DFT results

compound	space group	functional	result
C18H12Cl4	P21/c	r2SCAN+rVV10	calculated E_g^dir 1.77 eV
C6H10N2O4	Ibam	HSE06	calculated E_g^dir 2.40 eV; calculated E_g (with SOC) 2.30 eV
CsAg2PSe4	I222	HSE06	calculated E_g^dir 1.63 eV; calculated E_g (with SOC) 1.63 eV
Li2ZnGeF6	R3	HSE06	calculated E_g^dir 5.48 eV; calculated E_g (with SOC) 5.26 eV
Sr2CeCu2S5	C2/m	r2SCAN	calculated E_g^dir 0.49 eV
BaCa2CuF8	P-1	r2SCAN+U	calculated E_g^dir 3.70 eV
Cd2TcBr8	C2/m	r2SCAN+rVV10	calculated E_g^dir 1.48 eV
Cs2MgZn2Se4	C2/m	r2SCAN+rVV10	calculated E_g^dir 2.77 eV